{"formula": "C on Si's site with added H near the interface of nitrided SiO2 on the polar faces of 4H-SiC", "case": "interface 1, nitrided SiO₂ against the Si face ((0001)) of 4H-SiC, 5.8 Å into the 4H-SiC", "xc": "TASK", "remark": "one site in one model; shallow levels aren't counted", "stable charge state q at E_F = E_V (4H-SiC) [e]": 1, "stable charge state for E_F at the 4H-SiC conduction band minimum [e]": -1}